Calculated properties

Crystal & Space group & Case & Theory & Remark & Result \\
\hline
Ba2Sr3O5 & P-3m1 & - & r²SCAN & - & computed band gap 3.3 eV \\
Co5SiP2 & P3 & - & r2SCAN+rVV10 & - & energy of formation -0.4 eV per atom \\
CeCoInCl6 & Pc & - & r2SCAN+U & - & net moment 0.0 μB per atom \\
Co4Sn5 & C2/m & - & r²SCAN & - & states at Fermi level 0.49 per eV per atom \\
Co3In2P4 & P21/m & - & r2SCAN+rVV10 & the magnetic order is undecided & largest atomic moment 0.19 μB; magnetisation 0.03 T; size of the spin polarisation at Fermi level 30 %; lead of parallel spins over the best other order 3 meV per magnetic atom \\
CaAg4O3 & P-1 & - & r²SCAN & - & volume 16 Å³ per atom \\
GaRuO4 & I41md & start: r²SCAN & spin-polarised G0W0@r2SCAN & - & margin from the conduction edge up to the lowest empty d level by G0W0 from r2SCAN 0.00 eV \\
V3BrF7 & P42/mmc & - & r2SCAN+U & - & net moment 0.6 μB per atom \\